First-principles data

Q: What does PET-OMAD-S (machine-learned potential) give for the HfTiS4(010) surface (No. 7) (6.2 Å thick film) (remark: doubtful)?
A: The γ_surf is 0.39 J m⁻².

Task: estimate the PET-MAD-S 1.6 (machine-learned potential) result for the ZrNbC2(11-20) surface (No. 166) (8.1 Å thick film).
Answer: γ_surf 3.42 J m⁻²

Q: What does SCAN give for a Bi(Sn) center in SnSiO4 (No. 20) (1-in-4 replacement)?
A: The net spin magnetic moment per cell is 1 μB and the maximum local spin moment is 0.282 μB.

Q: What does B3LYP give for HfSi2N4 (No. 9)?
A: The computed energy band gap is 3.54 eV.

Q: What does AM05 give for a neutral S vacancy in MoSTe (P-3m1) (under +3% of biaxial strain in the (0001) plane (on the ordered crystal's own axes), 24-atom cell, from the pure elements) (remark: doubtful: it includes the strain energy of another functional's geometry)?
A: The energy of formation is 3.47 eV.

Task: estimate the PBEsol result for a Sb(Si) center (site 5 of 5) in Mo2Pt4NiSi5 (No. 6) (1-in-10 replacement).
Answer: substitution energy 0.82 eV

Task: estimate the PBEsol result for InScAlN3 (No. 8).
Answer: electron band mass 0.23 m_0

Measurements on bulk LaCuOSe (ZrCuSiAs type, P4/nmm) find a band gap of 2.8 eV.
Task: estimate the PBEsol result for the (100) surface of LaCuOSe (P4/nmm) (4.0 Å film).
Answer: computed energy band gap 1.12 eV

Task: estimate the SevenNet-0 (machine-learned potential) result for the PdNi4(100) surface (No. 12) (10.8 Å thick film).
Answer: γ_surf 1.58 J m⁻²

Q: What does r2SCAN0+D4 give for Mg3Zn2O5 (I4/mmm)?
A: The computed max. energy gap near E_F is 5.288 eV and the computed HOMO-LUMO gap is 5.288 eV.

Task: estimate the PBEsol result for the YN(001) surface (No. 225) (12.1 Å thick film).
Answer: VBM depth below vacuum 3.22 eV

Task: estimate the PBEsol result for a V(O)[0] center in alpha-cristobalite SiO2 (periodic cell with 24 atoms).
Answer: average nearest-neighbor outward relaxation at the defect site -0.299 Å and max. displacement of host atoms 0.830 Å

Q: What does LDA give for W2CrMoO12 (Cm) (remark: doubtful: it includes the strain energy of another functional's geometry)?
A: The ΔH_mix relative to WMoO6 (Pm) and WCrO6 (Pm) is 2.540 meV atom⁻¹.

Q: What does PBE+D3(BJ) give for SnGeSi2O8 (No. 1) (remark: doubtful: the cell and its end members may not have kept one structure)?
A: The ΔH_mix relative to GeSiO4 (P21) and SnSiO4 (P21) is 9.271 meV atom⁻¹.

Task: estimate the HSE06 result for InGa2AlAs4 (No. 115).
Answer: computed max. energy gap near E_F 1.247 eV and computed HOMO-LUMO gap 1.247 eV

Q: What does LDA give for the WC-type MoN(11-20) surface (8.5 Å thick film) (remark: doubtful: it includes the strain energy of another functional's geometry)?
A: The γ_surf is 2.45 J m⁻².

Q: What does PBE give for the TiMoSi2(100) surface (No. 31) (5.9 Å thick film)?
A: The mean nearest-neighbour distance is 2.456 Å, the film thickness t from the outermost nuclear positions is 4.155 Å and the minimum nearest-neighbour distance is 2.417 Å.

Q: What does MACE-MPA-0 (machine-learned potential) give for InAl2GaSb4 (No. 25)?
A: The longitudinal wave velocity of the polycrystalline aggregate is 4.053 km/s, the isotropic aggregate V_S is 2.186 km/s and the elastic Debye temperature θ_D is 230.6 K.

Task: estimate the SevenNet-l3i5 (machine-learned potential) result for K2TaNbO6 (I4mm).
Answer: formation energy -2.55 eV per atom

Experimentally, Ba0.5Sr0.5TiO3 (alloy, Pm-3m) has an optical gap of 3.96 eV (film).
Q: What does PBEsol give for a F(O) center (6-fold site) in BaSrTi2O6 (No. 107) (1-in-18 replacement)?
A: The computed max. energy gap near E_F is 1.957 eV and the computed HOMO-LUMO gap is 0.000 eV.

Q: What does PBE give for a V(Ge)[0] center in Sn2CGe (No. 160) (periodic cell with 28 atoms)?
A: The average nearest-neighbor outward relaxation at the defect site is -0.360 Å and the max. displacement of host atoms is 0.438 Å.

Experimentally, bulk OsSi (P213) has a band gap of 0.34 eV (direct).
Task: estimate the PBEsol result for the (001) surface of FeSi-type OsSi (P213) (9.6 Å film).
Answer: computed energy band gap 0.00 eV

Q: What does r²SCAN give for the K4ZnAs2(11-20) surface (No. 166) (14.2 Å thick film)?
A: The computed energy band gap is 0.75 eV.

Task: estimate the PBEsol result for the LiAgCl2(11-20) surface (No. 160) (8.0 Å thick film).
Answer: VBM depth below vacuum 6.54 eV

Task: estimate the PBE+D3(BJ) result for Ti2Cl3Br3 (No. 8).
Answer: maximum local spin moment 0.836 μB

In experiments on undoped GaF3 (rhombohedral, R-3c), the band gap is 9.6 eV.
Q: What does HSE06@PBE give for a V(Ga)[0] center in GaF3 (No. 167) (periodic cell with 32 atoms)?
A: The computed max. energy gap near E_F is 3.374 eV, the computed HOMO-LUMO gap is 2.359 eV, the net spin magnetic moment per cell is 3 μB and the maximum local spin moment is 0.371 μB.

Task: estimate the PET-MAD-S 1.6+D3(BJ) (machine-learned potential) result for Li3LaCS (No. 156).
Answer: atomic volume 14.5 Å³ per atom

As measured, AlAs (cubic, F-43m) has a density of 3.76 g/cm³ (300 K).
Q: What does PBE give for WZ AlAs?
A: The a is 4.047 Å, the unit-cell edge length c is 6.651 Å, the density ρ is 3.587 g/cm³, the mean nearest-neighbour distance is 2.481 Å and the minimum nearest-neighbour distance is 2.481 Å.

Task: estimate the SevenNet-l3i5 (machine-learned potential) result for a Cu(Cd) center (next to 1 S and 3 Se) in Cd2SSe (No. 156) (1-in-18 replacement).
Answer: substitution energy 1.16 eV

Q: What does PBEsol give for a B(Fe)[0] center in calcite-type FeBO3 (40-atom simulation cell, with respect to the elemental phases)?
A: The energy of formation is -0.35 eV.

As measured, bulk C (diamond, Fd-3m) has a band gap of 5.5 eV (bulk).
Task: estimate the PBEsol result for a (111) slab of diamond (C) (slab thickness 14.4 Å, H-passivated) (remark: doubtful).
Answer: computed energy band gap 4.38 eV

In the lab, Si0.5Ge0.5 (alloy, amorphous) shows an optical gap of 1.43 eV (film, hydrogenated a-Si,Ge:H, about 50 at.% Ge, magnetron sputtered, Tauc plot).
Q: What does HSE06@PBE give for the (100) surface of SiGe (Pmna) (4.0 Å film, hydrogen-capped)?
A: The computed energy band gap is 2.71 eV.